First-principles data

## tetragonal TiNb$_3$ (space group P4/nmm)
LDA results
DOS within ~0.2 eV of E$_F$: 1.661 states/eV per atom